{"compound": "Al7 Ga1 N8", "space_group": "Cm, monoclinic", "system": "manganese atom occupying an aluminum lattice site, alloy with ordered site occupancy, 4b crystallographic site with 4 adjacent nitrogen atoms, 1.89 Å away on average", "method": "HSE06 hybrid DFT", "nearest-neighbour distance d_NN of Mn (neighbour: N), charge -1 [Å]": 2.05, "off-centre displacement of the Mn atom at charge -1 [Å]": 0.01}
{"compound": "ScAl7N8", "space_group": "Cm", "system": "Mn on Al's site, an ordered alloy, on the 2a site with 4 N neighbours at a mean 1.91 Å", "method": "DD-RSH-CAM", "nearest-neighbour distance d_NN of Mn (neighbour: N), charge +4 [Å]": 1.86, "off-centre displacement of the Mn atom at charge +4 [Å]": 0.03, "nearest-neighbour distance d_NN of Mn (neighbour: N), charge +2 [Å]": 1.84, "off-centre displacement of the Mn atom at charge +2 [Å]": 0.04, "nearest-neighbour distance d_NN of Mn (neighbour: N), charge +1 [Å]": 1.89, "off-centre displacement of the Mn atom at charge +1 [Å]": 0.09}